Crystal & Symmetry & Case & Theory & Remark & Result \\
\hline
TlSnF$_{3}$ & Cc & - & r²SCAN & - & volume 20.2 A^3/atom \\
Li2Mn9GeO12 & P3m1 & - & r²SCAN+U & - & bulk elastic modulus 93 GPa \\
ZrW$_{2}$O$_{7}$ & C2/c & - & r²SCAN+rVV10 & the magnetic order is undecided & total magnetic moment per atom 0.07 μB/atom \\
Ti$_{3}$MoC$_{4}$ & R$\bar{3}$m & - & r²SCAN & - & G-modulus 209 GPa; Young's modulus of elasticity 504 GPa \\
FeAuTe$_{2}$ & I$\bar{4}$2d & - & r²SCAN+rVV10 & - & volume 28.1 A^3/atom \\
CoFe$_{3}$V$_{2}$O$_{10}$ & P1 & - & r²SCAN+U & - & maximum on-site magnetic moment 3.89 μB; volume magnetization μ$_{0M}$ 0.00 T; energy gain of the FM state over the most stable alternative spin configuration -86 meV per magnetic atom \\
RbLiFe$_{2}$O$_{4}$ & P1 & - & r²SCAN+U & - & maximum on-site magnetic moment 3.70 μB; volume magnetization μ$_{0M}$ 0.00 T; energy gain of the FM state over the most stable alternative spin configuration -291 meV per magnetic atom \\
KGaSe$_{2}$(110) slab & I$\bar{4}$m2 & - & r²SCAN+rVV10 & - & specific surface energy 0.40 J m⁻² \\
Sr2SnGe & Amm2 & - & r²SCAN+rVV10 & - & bulk elastic modulus 41 GPa \\
BaCu$_{3}$O$_{4}$ & Cmmm & - & r²SCAN & - & formation energy -1.31 eV atom⁻¹ \\
Fe4CoNiPd2Al8 & I4/mmm & - & r²SCAN+rVV10 & - & bulk elastic modulus 154 GPa \\
InGaS$_{3}$ & Cmc2$_{1}$ & gap: G0W0, wavelength: 589, thickness: 500 & r²SCAN with independent particles and G0W0's gap, at long wavelengths & - & index of refraction n(λ → ∞) at the independent-particle level 2.42; static birefringence Δn (IPA) 0.098 \\